Calculated properties

- Y3Pd4 [R-3], Ni substituting for Pd (site 2 of 3), 1 in 16: DFT-r2SCAN substitutional energy 1.24 eV
- WTaC [P3m1], Si at the C position, 1/9 substitution: DFT-r2SCAN substitutional energy 3.62 eV
- CaBaSb4 [Pm], Bi at the Sb position (site 4 of 4), 1/16 substitution: DFT-PBEsol (remark: doubtful: it includes the strain energy of another functional's geometry) substitutional energy 0.10 eV
- Si4C3Ge [Pmm2], Ga at the Si position (next to 2 C), 1/16 substitution: PET-MAD-S 1.6 (machine-learned potential) substitutional energy -0.39 eV
- Hf3CN2 [P2/m], B at the N position (site 2 of 3), 1/8 substitution: DFT-r2SCAN substitutional energy 2.32 eV
- In4BAs2Sb3 [Cm], Pb at the In position (next to 4 Sb), 1/12 substitution: DFT-PBE (remark: doubtful: it includes the strain energy of another functional's geometry) substitutional energy 0.81 eV
- Pt4Ti4Ge3Si [Amm2], Zr at the Ti position (site 2 of 3), 1/8 substitution: MACE-MPA-0+D3(BJ) (machine-learned potential) substitutional energy -0.33 eV
- Ba3TaTi2O9 [P-3m1], As substituting for O (next to 2 Ti), 1 in 18: DFT-PBE substitutional energy 6.92 eV